[DFT-r2SCAN] a-InGaZnO4 at a low density of 5.24 g/cm³, In atom (bonded to 4 O; to 5 O without the defect; 2.55 Å from the defect) at an O vacancy (charge +2; the missing O was bonded to 2 In and 1 Ga; nearest metals In at 2.4 Å, Ga at 2.5 Å, In at 2.6 Å, Ga at 3.2 Å and In at 3.4 Å) (remark: such values missed their lab check, which had only other elements; a learned potential made the glass): quadrupole coupling C_Q of ¹¹⁵In = 335 MHz, field-gradient asymmetry η = 0.30
[HSE06 ΔSCF on r2SCAN geometries] α-quartz SiO2, defect pair of magnesium at the silicon position and arsenic at the silicon position (MgSi–AsSi), charge -1, atom: As with 4 O at 1.62 to 1.71 Å, part of the defect (remark: such values missed their lab check): core-level As 3d binding-energy shift (relative to As on Si's site at charge +1) = -2.43 eV